r²SCAN with HSE06 band edges gives the Ni₃Si–6H-SiC (0001) interface (remark: this method failed its lab check) an electron barrier of 1.35 eV and a hole barrier of 1.56 eV.
a dielectric-dependent hybrid + spin-orbit coupling gives a Pb0.5Ca0.5ZrO3/SrZrO3 heterostructure grown on Pb0.5Ca0.5ZrO3(001) a hole barrier from the first layer into the second of 1.494 eV, a calculated first layer's gap of 4.344 eV and a calculated second layer's gap of 5.912 eV.